{"formula": "rocksalt SrO (001) surface", "case": "10.4 Å film", "xc": "LAK", "remark": "doubtful: it includes the strain energy of another functional's geometry", "surface formation energy [J m-2]": 0.6}
{"formula": "In3AlGaAs5 (010) surface", "sg": "Cm, #8", "case": "8.4 Å film", "xc": "DFT-PBE", "remark": "doubtful: it includes the strain energy of another functional's geometry", "surface formation energy [J m-2]": 0.5}
{"formula": "Mg2CdZnS4", "sg": "R-3m", "case": "(11-20) surface, 5.5 Å film", "xc": "LAK", "remark": "doubtful: it includes the strain energy of another functional's geometry", "surface formation energy [J m-2]": 0.9}
{"formula": "CdP4 (010) surface", "sg": "P21/c, #14", "case": "10.2 Å film", "xc": "revPBE+D3(BJ)", "remark": "doubtful: it includes the strain energy of another functional's geometry", "surface formation energy [J m-2]": 1.2}
{"formula": "TiVC2 (110) surface", "sg": "P4/mmm, #123", "case": "10.5 Å film", "xc": "DFT-PBEsol", "surface formation energy [J m-2]": 1.6}
{"formula": "CsTlClI (110) surface", "sg": "P4mm, #99", "case": "13.7 Å film", "xc": "PET-OMat-S+D3(BJ) (machine-learned potential)", "surface formation energy [J m-2]": 0.1}
{"formula": "ZrMoTe8 (100) surface", "sg": "P422, #89", "case": "6.6 Å film", "xc": "revPBE", "remark": "doubtful: it includes the strain energy of another functional's geometry", "surface formation energy [J m-2]": 0.1}
{"formula": "TiVO4", "sg": "P-421m", "case": "(100) surface, 9.1 Å film", "xc": "SevenNet-l3i5 (machine-learned potential)", "surface formation energy [J m-2]": 0.7}